DFT results

Within DFT (r2SCAN), CaAuPb in F-43m is found to have a magnetic moment per atom of 0.00 μB/atom.
Within r2SCAN+rVV10, orthorhombic AgMgP in Fddd, no. 70 is found to have a magnetic moment per atom of 0.00 μB/atom.